DFT results

PBEsol predicts that Si5C3 [#38] has an a-axis lattice constant of 2.777 Å, a unit cell dimension b of 7.054 Å, a lattice constant c of 9.968 Å, a density of 3.001 g cm⁻³, a mean NN distance of 1.821 Å and a min. Si–1NN distance of 1.822 Å.
r2SCAN predicts that Cs2Rb2OAt2 [#139] has an a-axis lattice constant of 5.748 Å, a lattice constant c of 19.21 Å, a density of 4.565 g cm⁻³ and a mean NN distance of 3.123 Å.
r2SCAN gives CaAg2Ga [#166] an a-axis lattice constant of 4.555 Å, a lattice constant c of 14.56 Å, a density of 6.198 g cm⁻³ and a mean NN distance of 2.778 Å.
r2SCAN gives B2NP [#122] (external pressure of 6 GPa) an a-axis lattice constant of 4.084 Å, a lattice constant c of 8.056 Å, a density of 3.293 g cm⁻³, a mean NN distance of 1.701 Å, a min. B–1NN distance of 1.629 Å and a largest B–ligand distance in the first coordination shell of 1.629 Å.